## PdNb₂S₄TeSe (#8)
r2SCAN+D3(BJ) results
formation energy: -0.92 eV/atom

## Hf-Pd-Ga compound Hf₂PdGa (#225)
PBEsol results
lowest optical phonon at the zone centre (negative if imaginary): -30.02 cm⁻¹

## Mg2SiO4 (P-3m1)
PET-OMAD-S (machine-learned potential) results
mean lattice thermal conductivity at 300 K: 8.867 W/(m K)
lattice thermal conductivity across the c axis at 300 K: 6.327 W/(m K)
lattice thermal conductivity along the c axis at 300 K: 13.95 W/(m K)
mean lattice thermal conductivity at 300 K with a single isotope of each element: 9.038 W/(m K)
experiment: Mg2SiO4 (forsterite, Pnma): thermal conductivity 5.06 W/(m K) (293 K), thermal conductivity 3.35 W/(m K) (298 K, substrate ceramic), thermal conductivity 5.15 W/(m K) (295 K)

## potassium silver oxide KAgO₂ (#47)
r2SCAN0 results
computed band gap: 3.31 eV

## AuPd2In (I4/mmm)
AM05 results
remark: doubtful
mean Fermi velocity: 9.791 10⁵ m/s

## La₂PdZnAs₂O₂ (#115)
rev-vdW-DF2 results
density of states within about 0.2 eV of the Fermi level: 0.449 states/eV per atom

## Pd-Ag-Sn compound Pd₂AgSn (#225)
LAK results
volume: 18.1 Å³/atom

## Mg-Y-Cd compound MgY₂Cd (#99)
LAK results
volume: 28.4 Å³/atom

## H₂AlI₅ (#1)
r2SCAN+D3(BJ) results
computed band gap: 3.73 eV

## Hf-Au-Cd compound HfAuCd₂ (#216)
SevenNet-l3i5 (machine-learned potential) results
volume: 20.0 Å³/atom

## CdSiCl₆ (#148)
PET-MAD-S 1.6+D3(BJ) (machine-learned potential) results
bulk modulus: 39 GPa

## Ba-Sr-Cu compound BaSrCu₄ (#191)
PBEsol results
elastic constant C33: 64.50 GPa
elastic constant C44: 25.03 GPa
Drude plasma energy (mean over directions): 4.390 eV
Drude plasma energy (in the basal plane): 4.849 eV
Drude plasma energy (along c): 3.284 eV
resistivity times mean free path, ρλ (mean over directions): 16.43 10⁻¹⁶ Ω m²

## LiBaOH (P4/nmm)
PBEsol results
lowest optical phonon at the zone centre (negative if imaginary): 80.91 cm⁻¹
mean electronic relative permittivity: 4.427
long-wavelength refractive index (mean over directions): 2.104
birefringence (extraordinary less ordinary index): 0.030

## V-W compound VW (#227), using the TaW cell parameters
LDA results
remark: without LO-TO splitting
highest zone-center phonon frequency: 225 cm-1

## hafnium titanium silicide HfTiSi (#129), +1.6% strain applied along the [110] axis
HISS results
density of states within about 0.2 eV of the Fermi level: 0.527 states/eV per atom
energy relative to the unstrained cell: 1.943 meV/atom
uniaxial stress, positive in tension: 2.797 GPa

## Hf-Au-Ga compound HfAuGa (#187)
r2SCAN+SOC results
remark: doubtful: it relaxed to a cell whose proportions differ from the given one's by over 8%
density of states within about 0.4 eV of the Fermi level: 0.261 states/eV per atom